Computed values

We ran harmonic transition-state theory on RPBE//rev-vdW-DF2 on the reaction Al(dmap)(CH3)* → Al(CH3)* + dmap* on Al/Cu-terminated η2-CuAl(001) (axes b < c < a) (dmap: 1-dimethylamino-2-propoxide) (remark: DFT didn't follow the whole path) and found that its log₁₀ of the forward rate constant k_f (s⁻¹) at 200 °C is 4.2, its log₁₀ of the forward rate constant k_f (s⁻¹) at 300 °C is 5.8, its log₁₀ of the forward rate constant k_f (s⁻¹) at 400 °C is 6.9 and its common logarithm of the rate constant of the back reaction in s⁻¹ per site, at 300 °C and unit coverages is 7.3.
We ran DD-r2SCAN on a substitutional As dopant adjacent to a substitutional S dopant in diamond cubic Si in Fd3̄m, No. 227 (most favourable atomic arrangement for each defect charge) and found that its V_rel (q = 0) is 2.3 Å^3, its dE_f/dε for biaxial strain in the (001) plane, tension positive, q = 0 is -18 meV/%, its strain derivative of the defect formation energy for uniaxial stress along [110] (tensile strain positive), charge state 0, minimum over defect orientations is -51 meV/% and its highest slope of formation energy vs. tensile strain among defect orientations, uniaxial stress along [110], charge 0 is 34 meV/%.
When the reaction Br* + H* → HBr(g) (recombinative desorption) at the two atoms of one dimer (Ge-Br and Sn-H) on 2×1-reconstructed Ge(001), otherwise Cl-terminated (2.56 nm² slab cell) is calculated with transition-state theory on RPBE//r2SCAN+rVV10 (remark: r2SCAN+rVV10 missed its lab check on barriers), the lg(k/s⁻¹) at 300 °C is 4.3, the lg(k/s⁻¹) at 400 °C is 5.6 and the lg(k/s⁻¹) at 500 °C is 6.6.
When the reaction O-H* + AlMe2(OiPr) → O-AlMe(OiPr)* + CH4 (first ligand exchange) on hydroxylated monoclinic ZrO₂(1̄11) with 2.3 singly coordinated (terminal) OH, 2.3 bridging OH and 2.3 H₂O per nm² (1.33 nm² slab cell) is calculated with ωB97M-V//r2SCAN+rVV10 (remark: not checked against measurements; other bonds change too), the adsorption energy before reaction (negative if bound) is -2.57 eV.
We ran rev-vdW-DF2 on P substituting for one Ru atom at a depth of 2.3 Å in Ru(101̄1) and found that its height of the phosphorus atom over the uppermost atoms of the pristine surface is -2.61 Å, its displacement Δr of P from its nominal lattice site is 0.34 Å, its d_min(P–Ru) is 2.34 Å, its net charge on phosphorus (Bader partitioning) is -0.12 e and its largest atomic displacement in the host lattice is 0.53 Å.
We ran r²SCAN on Ge on C's site next to O on C's site in C in Fd-3m (charge -2, Cs symmetry, local vibrational mode: the only one found about its light atoms, mainly a stretch of C-O) and found that its kinetic energy distribution (KED) fraction for the O atom in the defect is 0.50, its fraction of the mode's kinetic energy on a C atom 1.26 Å from the defect's O atom is 0.47 and its tilt of the defect O atom's oscillation direction away from ⟨111⟩ is 1 degrees.
We ran HSE06 ΔSCF on a Zn atom (bonded to 4 O at 1.88 to 2.02 Å; 5.0 Å from the defect's centre; 6.9 Å into the amorphous InGaZn4O7 from the other interface) at N on O's site with added H (charge +6; 4.0 Å into the amorphous InGaZn4O7 from the interface) in a stack of amorphous HfO2 on amorphous InGaZn4O7 (remark: atoms' shifts narrowly missed their lab check; one small model of the interface; includes a wider rearrangement of the stack; an unsure alignment; atoms move off their sites) and found that its Zn 2p XPS peak shift toward higher binding energy from the average position inside the amorphous InGaZn₄O₇ before the defect is introduced is 0.03 eV.
We ran r²SCAN on GB diffusion of Si in bcc Mo (along the Σ5(210)[001] STGB) (remark: this method missed its lab check) and found that its energy of Si in the substitutional position above its ground-state configuration there is 0.00 eV, its energy of the Si_Mo–V_Mo pair relative to the most stable Si state there is 1.19 eV and its relative energy of the Si interstitial or interstitialcy, referenced to the most stable Si state there is 1.57 eV.